β-trisilicon tetranitride, point defect B_N, on the 2c site with 3 Si neighbours at a mean 1.73 Å, with the pure elements as reservoirs by HSE06 (remark: not checked against measurements) → defect formation energy at mid-gap 4.42 eV, defect charge state q (EF at midgap) 0.00 e, defect formation energy at the valence band maximum (q = +2) 3.41 eV, defect formation energy at the valence band maximum (q = +1) 3.63 eV, defect formation energy at the valence band maximum (q = 0) 4.42 eV, defect formation energy at the valence band maximum (q = -1) 8.12 eV
zinc blende ZnSe (F-43m), point defect Li_i, with the pure elements as reservoirs by HSE06 (remark: a lower state may be missing; not checked against measurements) → defect formation energy at mid-gap -0.93 eV, defect charge state q (EF at midgap) 1 e, defect formation energy at the valence band maximum (q = +1) -2.14 eV
diamond cubic Si (Fd-3m), interstitial Cl, with the pure elements as reservoirs by HSE06 (remark: a lower state may be missing; not checked against measurements) → defect formation energy at mid-gap 2.18 eV, defect charge state q (EF at midgap) 1 e, defect formation energy at the valence band maximum (q = +1) 1.61 eV
β-carborundum, point defect Sb_Si, with the pure elements as reservoirs by rev-vdW-DF2 with HSE06 band edges (remark: not checked against measurements) → defect formation energy at mid-gap 3.27 eV, defect charge state q (EF at midgap) 1 e
monoclinic ordered In0.125Al0.875N (Cm), point defect Na_i, an ordered alloy, with the pure elements as reservoirs by r2SCAN with HSE06 band edges (remark: a lower state may be missing; not checked against measurements) → defect formation energy at mid-gap 3.35 eV, defect charge state q (EF at midgap) 1 e
Cu2O (Pn-3m), H on O's site, with the pure elements as reservoirs by r2SCAN with HSE06 band edges (remark: not checked against measurements) → defect formation energy at mid-gap 2.82 eV, defect charge state q (EF at midgap) 1 e
2H-WS2 (P63/mmc), In on W's site, with the pure elements as reservoirs by r2SCAN+rVV10 with HSE06 band edges (remark: not checked against measurements) → defect formation energy at mid-gap 4.66 eV, defect charge state q (EF at midgap) -1 e
monoclinic diarsenic triselenide, point defect Sb_Se, on the 4e site with 2 As neighbours at a mean 2.45 Å, with the pure elements as reservoirs by HSE06 (remark: not checked against measurements) → defect formation energy at mid-gap 1.18 eV, defect charge state q (EF at midgap) 0.00 e, defect formation energy at the valence band maximum (q = +3) 0.50 eV, defect formation energy at the valence band maximum (q = +1) 0.62 eV, defect formation energy at the valence band maximum (q = 0) 1.18 eV, defect formation energy at the valence band maximum (q = -1) 2.25 eV
cubic ordered In0.75Al0.25As (P-43m), point defect Mo_Al, an ordered alloy, with the pure elements as reservoirs by rev-vdW-DF2 with HSE06 band edges (remark: not checked against measurements) → defect formation energy at mid-gap 2.75 eV, defect charge state q (EF at midgap) 1 e
α-germanium(II) telluride (R3m), point defect As_Te, with the pure elements as reservoirs by rev-vdW-DF2 with HSE06 band edges (remark: not checked against measurements) → defect formation energy at mid-gap 0.12 eV, defect charge state q (EF at midgap) -1 e
wurtzite gallium mononitride (P63mc), point defect Ca_Ga, with the pure elements as reservoirs by rev-vdW-DF2 with HSE06 band edges (remark: not converged with the cell's size; not checked against measurements) → defect formation energy at mid-gap 1.06 eV, defect charge state q (EF at midgap) -1 e
wurtzite indium mononitride, point defect As_i, with the pure elements as reservoirs by HSE06 (remark: an unsure finite-size correction; a lower state may be missing; not checked against measurements) → defect formation energy at mid-gap 2.26 eV, defect charge state q (EF at midgap) 3 e, defect formation energy at the valence band maximum (q = +3) 1.25 eV
monoclinic zirconium(IV) oxide, point defect P_Zr, with the pure elements as reservoirs by r2SCAN with HSE06 band edges (remark: not checked against measurements) → defect formation energy at mid-gap 6.32 eV, defect charge state q (EF at midgap) 1 e
tetragonal PbTiO3 (P4mm), interstitial H, with the pure elements as reservoirs by HSE06 (remark: a lower state may be missing; not checked against measurements) → defect formation energy at mid-gap 0.18 eV, defect charge state q (EF at midgap) 1 e, defect formation energy at the valence band maximum (q = +1) -1.40 eV, defect formation energy at the valence band maximum (q = 0) 1.37 eV, defect formation energy at the valence band maximum (q = -1) 4.34 eV
tetragonal ordered Ge0.25Si0.75 (P-4m2), point defect Pd_Si, an ordered alloy, on the 1c site with 4 Si neighbours at a mean 2.36 Å, with the pure elements as reservoirs by HSE06 (remark: a hybrid suits this metal reservoir poorly; not checked against measurements) → defect formation energy at mid-gap 1.10 eV, defect charge state q (EF at midgap) 0.00 e, defect formation energy at the valence band maximum (q = +1) 0.89 eV, defect formation energy at the valence band maximum (q = 0) 1.10 eV, defect formation energy at the valence band maximum (q = -1) 1.76 eV
wurtzite cadmium monosulfide (P63mc), point defect Zr_Cd, with the pure elements as reservoirs by rev-vdW-DF2 with HSE06 band edges (remark: not checked against measurements) → defect formation energy at mid-gap -1.88 eV, defect charge state q (EF at midgap) 2 e
Aurivillius-phase strontium bismuth tantalum oxide (Cmc21), point defect Hf_Bi, with the pure elements as reservoirs by HSE06 (remark: a hybrid suits this metal reservoir poorly; not checked against measurements) → defect formation energy at mid-gap -6.42 eV, defect charge state q (EF at midgap) 1 e, defect formation energy at the valence band maximum (q = +1) -8.31 eV
rutile MgF2 (P42/mnm), S on F's site, with the pure elements as reservoirs by r2SCAN with HSE06 band edges (remark: not checked against measurements) → defect formation energy at mid-gap 7.32 eV, defect charge state q (EF at midgap) 0.00 e
zinc blende ZnTe, point defect O_i, with the pure elements as reservoirs by HSE06 (remark: a lower state may be missing; not checked against measurements) → defect formation energy at mid-gap 0.00 eV, defect charge state q (EF at midgap) 0.00 e, defect formation energy at the valence band maximum (q = 0) 0.00 eV, defect formation energy at the valence band maximum (q = -2) 2.58 eV
monoclinic ordered Sc0.125Al0.875N (Cm), point defect Re_Sc, an ordered alloy, with the pure elements as reservoirs by r2SCAN with HSE06 band edges (remark: not checked against measurements) → defect formation energy at mid-gap 6.01 eV, defect charge state q (EF at midgap) 2 e
B-diniobium pentoxide, point defect Cr_Nb, with the pure elements as reservoirs by rev-vdW-DF2 with HSE06 band edges (remark: not checked against measurements) → defect formation energy at mid-gap 4.01 eV, defect charge state q (EF at midgap) 1 e
rhombohedral dibismuth tritelluride, point defect Cr_i, with the pure elements as reservoirs by r2SCAN+rVV10 with HSE06 band edges (remark: a lower state may be missing; not checked against measurements) → defect formation energy at mid-gap 0.33 eV, defect charge state q (EF at midgap) 2 e
ZB indium monophosphide, vanadium substituting for indium, with the pure elements as reservoirs by HSE06 (remark: a hybrid suits this metal reservoir poorly; not checked against measurements) → defect formation energy at mid-gap -0.31 eV, defect charge state q (EF at midgap) 0.00 e, defect formation energy at the valence band maximum (q = 0) -0.31 eV
cubic aluminum monophosphide, point defect Cu_i, with the pure elements as reservoirs by r2SCAN with HSE06 band edges (remark: a lower state may be missing; not checked against measurements) → defect formation energy at mid-gap 0.95 eV, defect charge state q (EF at midgap) 1 e
cubic boron nitride, point defect Ge_B, with the pure elements as reservoirs by HSE06 (remark: not checked against measurements) → defect formation energy at mid-gap 6.17 eV, defect charge state q (EF at midgap) 1 e, defect formation energy at the valence band maximum (q = +1) 3.27 eV
cubic scandium sesquioxide (Ia-3), point defect C_i, with the pure elements as reservoirs by rev-vdW-DF2 with HSE06 band edges (remark: a lower state may be missing; not checked against measurements) → defect formation energy at mid-gap 4.83 eV, defect charge state q (EF at midgap) 2 e
B-ditantalum pentoxide, point defect Sn_Ta, with the pure elements as reservoirs by HSE06 (remark: a hybrid suits this metal reservoir poorly; not checked against measurements) → defect formation energy at mid-gap 5.53 eV, defect charge state q (EF at midgap) -1 e, defect formation energy at the valence band maximum (q = 0) 6.98 eV, defect formation energy at the valence band maximum (q = -1) 7.91 eV
rhombohedral diantimony tritelluride (R-3m), point defect Na_Sb, with the pure elements as reservoirs by r2SCAN+rVV10 with HSE06 band edges (remark: an unsure finite-size correction; not checked against measurements) → defect formation energy at mid-gap -1.72 eV, defect charge state q (EF at midgap) -2 e
Si2ON2 (Cmc21), interstitial W, with the pure elements as reservoirs by HSE06 (remark: a lower state may be missing; a hybrid suits this metal reservoir poorly; not checked against measurements) → defect formation energy at mid-gap 7.92 eV, defect charge state q (EF at midgap) 0.00 e, defect formation energy at the valence band maximum (q = +3) 0.17 eV, defect formation energy at the valence band maximum (q = +2) 1.61 eV, defect formation energy at the valence band maximum (q = +1) 4.75 eV, defect formation energy at the valence band maximum (q = 0) 7.92 eV
alpha-gallium sesquioxide, point defect P_Ga, with the pure elements as reservoirs by HSE06 (remark: not checked against measurements) → defect formation energy at mid-gap -0.29 eV, defect charge state q (EF at midgap) 2 e, defect formation energy at the valence band maximum (q = +2) -4.93 eV
CuAu-ordered Ga0.5Al0.5As (P-4m2), point defect Ta_Al, an ordered alloy, with the pure elements as reservoirs by r2SCAN with HSE06 band edges (remark: not checked against measurements) → defect formation energy at mid-gap 2.66 eV, defect charge state q (EF at midgap) 0.00 e
tetragonal hafnium(IV) silicate (I41/amd), point defect As_O, with the pure elements as reservoirs by rev-vdW-DF2 with HSE06 band edges (remark: not converged with the cell's size; not checked against measurements) → defect formation energy at mid-gap 10.00 eV, defect charge state q (EF at midgap) 0.00 e